Simulation summary

Crystal; Method; Remark; Result
a-Zn₃₆.₄Hf₉.₁O₅₄.₅; r²SCAN with HSE06's shift; a learned potential made the glass; refractive index (633 nm) 2.025
amorphous indium-germanium-tellurium (12 at.% In, 7 at.% Ge and 81 at.% Te); r²SCAN+rVV10; a learned potential made the glass; "density ρ 5.650 g/cm3; Young's modulus (Y) 20.507 GPa; average coordination number 2.707; average nearest-neighbor bond length 2.810 Å; energy of formation from the elements -0.022 eV/atom"